According to GGA-PBE, AlN7Y6 in C2/m, monoclinic has a theoretical density of 5.570 g/cm^3, a mean nearest-neighbor separation of 2.333 Å, a unit cell dimension a of 10.74 Å, a b of 4.862 Å, a c-axis lattice parameter of 7.593 Å and a β (conventional cell) of 98.17 deg.

According to GGA-PBE, FHMn2 in P-4m2, tetragonal has a theoretical density of 4.797 g/cm^3, a mean nearest-neighbor separation of 1.869 Å, a unit cell dimension a of 2.902 Å, a c-axis lattice parameter of 5.339 Å and an avg. NN distance at the Mn site (2 neighbors) of 1.749 Å.

According to GGA-PBE, AuMn2Zn in P4/mmm, tetragonal (uniaxial strain ε = -1.5% along [001]) has a mean ε_trans of 0.675 %.

At the DFT-LDA level, HfSe2Te2Zr in Pm, monoclinic (uniaxial strain ε = -2% along [010]) shows a density of states N(E) averaged over approximately EF ± 0.2 eV of 0.230 states/eV per atom.

At the WC level, BiCuFN in P3m1, trigonal (lattice fixed to that of CuInNF) (remark: doubtful: the gap is so narrow that the bands may be crossed or inverted) shows a calculated band gap Eg of 0.02 eV.

At the r2SCAN meta-GGA level, BaHf2O6Sn in Pmm2, orthorhombic shows a formation enthalpy of -3.25 eV per atom.

According to PBE+D3(BJ), MoS2Se2W in P-6m2, hexagonal (uniaxial strain ε = -1% along [1-100]) has a volume per atom of 18.4 Å^3/atom.

According to GFN1-xTB (tight binding), TiO2(B) in C2/m (-3% biaxial strain in the (001) plane) (remark: doubtful) has a harmonic mean of the directional hole effective masses of 2.941 mₑ. Measurements on unstrained TiO2 (anatase, I41/amd) find a hole mass of 0.8 m_e.